crystal & system & functional & remark & molecular E_ads, negative for exothermic adsorption [eV] \\
\hline
Mo (110), bare & ethanethiol adsorbed, 1.12 nm² cell & r²SCAN+rVV10 & - & -1.92 \\
Ru (0001), bare & Mo(C6H6)2 adsorbed, 1.01 nm² cell & optB88-vdW//r²SCAN+rVV10 & not checked against measurements; a structure isn't fully relaxed; crowded by its periodic images; the adsorbed molecule has a nearly broken bond & -3.81 \\
amorphous SiO2 with 4.1 OH per nm² & bis(ethylcyclopentadienyl)ruthenium adsorbed on a full inhibitor layer of methanesulfonic acid (bound by MeSO3H + OH* → CH3SO3* + H2O; 3.4 per nm²), less one molecule per cell,, 1.45 nm² cell & optB88-vdW//r²SCAN+rVV10 & not checked against measurements; one patch of a glass that a learned potential made; the slab has a lower form & -1.15 \\
Cu (111), bare & tetrakis(dimethylamido)molybdenum adsorbed, 0.88 nm² cell & optB88-vdW//r²SCAN+rVV10 & not checked against measurements; crowded by its periodic images & -1.40 \\
a-Al₂O₃ with a surface OH coverage of 7.2 per nm² & MoCl5 adsorbed on a full inhibitor layer of CF3C2H4SH (bound by CF3C2H4SH + OH* → C3H4SF3* + H2O; 2.7 per nm²), less one molecule per cell,, 1.11 nm² cell & HSE06-D3(BJ)//r²SCAN+rVV10 & not checked against measurements; one patch of a glass that a learned potential made; the slab has a lower form & -2.03 \\
β-Si3N4(0001) with 6.0 OH and 6.0 NH per nm², carrying the product of O-H* + MoCl5 → O-MoCl4* + HCl & H2 adsorbed, 1.50 nm² cell & r²SCAN+rVV10 & not checked against measurements; the precursor's own reaction is doubtful; the slab has a lower form & -0.03 \\
W (110), bare & WCl5 adsorbed, 1.13 nm² cell & RPBE//r²SCAN+rVV10 & not checked against measurements; a lower, reacted state exists & -3.55 \\
a-TiO₂ with a surface OH coverage of 4.1 per nm² & butylphosphonic acid adsorbed, 1.46 nm² cell & HSE06-D3(BJ)//r²SCAN+rVV10 & not checked against measurements; one patch of a glass that a learned potential made & -2.33 \\